1. Cd1 Hg2 S5 Se1 Zn3 in Cm, (001) biaxial strain, ε = +3.6%: HSE06 calculated band gap 1.31 eV
2. cesium potassium lithium oxide Cs3KLi4O4 in P1: r2SCAN softest optical mode frequency at q = 0 (negative if unstable) 22.67 1/cm, average ε∞ 2.740, directionally averaged long-wavelength refractive index 1.655
3. ScGaN2 in Cm, +2% uniaxial strain along [010], other dimensions held: PBEsol softest optical mode frequency at q = 0 (negative if unstable) 129.9 1/cm
4. As1 Cu1 In2 Se2 in I-4m2: B3PW91 calculated Eg (direct) 0.594 eV
5. lutetium scandium vanadium oxide LuScV2O8 in I-4: PBEsol+SOC calculated band gap 2.43 eV
6. SrCd2PtPb intermetallic in I4mm, constrained to the SrMg2PtPb lattice: HSE06 D(E) averaged from about 0.2 eV below to about 0.2 eV above EF 0.473 states/eV per atom
7. S2 Te1 in R-3m: r²SCAN+rVV10 lattice parameter a 3.794 Å, c-axis lattice parameter 18.00 Å, ρ 4.255 g/cm^3, nearest-neighbor distance averaged over all atoms 2.681 Å, avg. distance from Te to its 6 NNs 2.681 Å
8. Ag2HgGeS3Te in Cm: rVV10 (remark: doubtful: it includes the strain energy of another functional's geometry) formation energy per atom -0.20 eV/atom
9. MgCr2O5 in Cmcm, on the lattice of MgV2O5: HISS total magnetic moment per atom 0.50 μB per atom
10. strontium zinc fluoride SrZn2F6 in P-31m, +1% strain applied along the [1-100] axis: r2SCAN strain energy Es 0.259 meV atom⁻¹, stress along the uniaxial loading direction (positive for tension) 0.590 GPa
11. LaPt2Sn intermetallic in R-3m: PET-OMAD-S (machine-learned potential) softest optical mode frequency at q = 0 (negative if unstable) 56.05 1/cm
12. Ga1 In1 S2 Te1 in Cmc21: r²SCAN+D3(BJ)+SOC cell volume per atom 25.5 Å^3/atom
13. MgZnAl4O8 in R3m: PBEsol formation energy per atom -2.82 eV/atom
14. calcium gold arsenide Ca2AuAs in R3m: mTASK directionally averaged hole effective mass (harmonic mean) 0.950 m_e
15. stannite Ag2ZnSiSe4 in I-42m: PBEsol highest Γ-point phonon frequency of the simulation cell 400.7 1/cm
16. magnesium palladium arsenide MgPd2As in Fm-3m: r2SCAN cell volume per atom 15.6 Å^3/atom